Computed values

Within r2SCANh, Rb₂LiTaO₄ [Pca2₁] is found to have a volume of 17.6 Å³/atom. Ni₄MnO₅ [R3̄m] was studied in r2SCAN+U, where its bulk modulus equals 201 GPa.